First-principles data

Cd6HgSe7 [R3m] was studied in PET-OMAD-S+D3(BJ) (machine-learned potential), where its wavenumber of the lowest-lying optical phonon at the Brillouin zone centre (negative if imaginary) equals 15.16 cm⁻¹.
Mg4CuZnGa2 [R-3m] was studied in PET-OMat-S (machine-learned potential), where its wavenumber of the lowest-lying optical phonon at the Brillouin zone centre (negative if imaginary) equals 49.68 cm⁻¹.
NaUN4 [R-3m] was studied in PBEsol, where its wavenumber of the lowest-lying optical phonon at the Brillouin zone centre (negative if imaginary) equals 106.8 cm⁻¹.
Within PBEsol, HfRhCoGa [F-43m] is found to have a wavenumber of the lowest-lying optical phonon at the Brillouin zone centre (negative if imaginary) of 178.8 cm⁻¹.
Within HSE06, ZrRhAl [P-62m] is found to have a wavenumber of the lowest-lying optical phonon at the Brillouin zone centre (negative if imaginary) of 91.92 cm⁻¹.
Within PET-OMat-S (machine-learned potential), Ta4Co5 [I4/mmm] is found to have a wavenumber of the lowest-lying optical phonon at the Brillouin zone centre (negative if imaginary) of 78.77 cm⁻¹.
Ba2IrPtO6 [Fm-3m] was studied in CHGNet 0.3.0 (machine-learned potential), where its wavenumber of the lowest-lying optical phonon at the Brillouin zone centre (negative if imaginary) equals -193.5 cm⁻¹.
SrRu2Ga5 [Immm] was studied in PBEsol, where its wavenumber of the lowest-lying optical phonon at the Brillouin zone centre (negative if imaginary) equals 26.67 cm⁻¹.
CsTcF6 [R-3m] was studied in PET-MAD-S 1.6 (machine-learned potential), where its wavenumber of the lowest-lying optical phonon at the Brillouin zone centre (negative if imaginary) equals 59.73 cm⁻¹.
Within r2SCAN, PdCo2Pt5Ni2 [P2/m] is found to have a wavenumber of the lowest-lying optical phonon at the Brillouin zone centre (negative if imaginary) of 48.74 cm⁻¹.
Zn3In3Si2TaO14 [P321] was studied in MACE-MPA-0 (machine-learned potential), where its wavenumber of the lowest-lying optical phonon at the Brillouin zone centre (negative if imaginary) equals -85.37 cm⁻¹.
Ru3PtAl4 [Pmmm] was studied in SevenNet-0 (machine-learned potential), where its wavenumber of the lowest-lying optical phonon at the Brillouin zone centre (negative if imaginary) equals 65.89 cm⁻¹.
Ti5WRu4 [P4/mmm] was studied in MACE-MPA-0 (machine-learned potential), where its wavenumber of the lowest-lying optical phonon at the Brillouin zone centre (negative if imaginary) equals 58.44 cm⁻¹.
AuInTeSe [P4mm] was studied in SevenNet-0 (machine-learned potential), where its wavenumber of the lowest-lying optical phonon at the Brillouin zone centre (negative if imaginary) equals -73.66 cm⁻¹.
CaMgGa2Al [I-4m2] was studied in MACE-MPA-0 (machine-learned potential), where its wavenumber of the lowest-lying optical phonon at the Brillouin zone centre (negative if imaginary) equals 84.77 cm⁻¹.
C8H12 [C2/c] (at 4 GPa) was studied in r2SCAN+D3(BJ), where its wavenumber of the lowest-lying optical phonon at the Brillouin zone centre (negative if imaginary) equals 102.5 cm⁻¹.